Computed values

rev-vdW-DF2 gives ZrHfAg (space group P4/nmm) a ΔH<sub>f</sub> of -0.06 eV atom⁻¹.
SG4 predicts that CsPRb<sub>2</sub> (space group Fm-3m) has a ΔH<sub>f</sub> of -0.07 eV atom⁻¹.
r2SCAN gives Al3N2As (space group P3m1) a ΔH<sub>f</sub> of -0.86 eV atom⁻¹.
rev-vdW-DF2 gives Au<sub>2</sub>MgTa (space group I4/mmm) a ΔH<sub>f</sub> of -0.16 eV atom⁻¹.